{"formula": "NbPd12Sb2Zr", "sg": "#139", "xc": "HSE06", "density of states within about 0.4 eV of the Fermi energy [states/eV per atom]": 0.361}
{"formula": "Cl5CsFTcTl", "sg": "#99", "xc": "r2SCAN+SOC", "density of states within about 0.4 eV of the Fermi energy [states/eV per atom]": 0.833, "total energy with respect to the Imm2-ordered phase [meV atom⁻¹]": -10.45}
{"formula": "MgCd3Ta2Pd18", "sg": "I4mm", "xc": "r2SCAN", "density of states within about 0.4 eV of the Fermi energy [states/eV per atom]": 0.638}
{"formula": "Al8Ga4PdPtY2", "sg": "#139", "xc": "r2SCAN", "density of states within about 0.4 eV of the Fermi energy [states/eV per atom]": 0.214}
{"formula": "Ge2HfNi4Si2Zr2", "sg": "#71", "xc": "r2SCAN", "density of states within about 0.4 eV of the Fermi energy [states/eV per atom]": 0.374, "G_VRH [GPa]": 108.4, "Hill Young's modulus EH [GPa]": 269.5, "VRH Poisson's ratio": 0.242, "longitudinal wave velocity of the polycrystalline aggregate [km/s]": 6.186, "transverse elastic wave velocity in the polycrystal [km/s]": 3.607}
{"formula": "Al5Cu4Fe2In3", "sg": "#5", "xc": "v2-sregTM", "density of states within about 0.4 eV of the Fermi energy [states/eV per atom]": 0.443, "near-EF spin polarization [%]": -34.79, "highest spin magnetic moment among all atomic sites [μB]": 1.305}
{"formula": "Ag5Al6", "sg": "Immm", "xc": "PBEsol", "density of states within about 0.4 eV of the Fermi energy [states/eV per atom]": 0.325}
{"formula": "Co2Ni2GeSi", "sg": "P4/mmm", "xc": "PBEsol", "density of states within about 0.4 eV of the Fermi energy [states/eV per atom]": 0.911}
{"formula": "Co2NiRu3TiW", "sg": "#24", "case": "at a pressure of 4 GPa", "xc": "r2SCAN", "density of states within about 0.4 eV of the Fermi energy [states/eV per atom]": 0.908}
{"formula": "Ag7O12Y", "sg": "#204", "xc": "HSE06", "density of states within about 0.4 eV of the Fermi energy [states/eV per atom]": 0.212}
{"formula": "C5Cr6", "sg": "#12", "xc": "optB86b-vdW", "density of states within about 0.4 eV of the Fermi energy [states/eV per atom]": 1.007}
{"formula": "Cr4AlGa", "sg": "P4/nmm", "xc": "mBEEF", "density of states within about 0.4 eV of the Fermi energy [states/eV per atom]": 0.694}
{"formula": "Pt7Ni", "sg": "Fm-3m", "case": "spins ferromagnetic", "xc": "r2SCAN", "density of states within about 0.4 eV of the Fermi energy [states/eV per atom]": 1.238, "near-EF spin polarization [%]": -28.75, "highest spin magnetic moment among all atomic sites [μB]": 1.101}
{"formula": "CCr2N3Zr2", "sg": "#44", "case": "ISPIN = 1", "xc": "r2SCAN", "density of states within about 0.4 eV of the Fermi energy [states/eV per atom]": 0.531}
{"formula": "C3N2Ti6", "sg": "#12", "case": "(010) plane strained biaxially by -1%", "xc": "optPBE-vdW", "density of states within about 0.4 eV of the Fermi energy [states/eV per atom]": 0.369, "strain energy [meV atom⁻¹]": 3.344, "average in-plane normal stress (+ tensile, − compressive) [GPa]": -4.852}
{"formula": "CoPt6Rh2Sc3", "sg": "#12", "case": "(001) plane strained biaxially by -3.6%", "xc": "HSE06", "density of states within about 0.4 eV of the Fermi energy [states/eV per atom]": 0.395, "near-EF spin polarization [%]": 1.63, "highest spin magnetic moment among all atomic sites [μB]": 2.443, "strain energy [meV atom⁻¹]": 60.14, "average in-plane normal stress (+ tensile, − compressive) [GPa]": -19.17}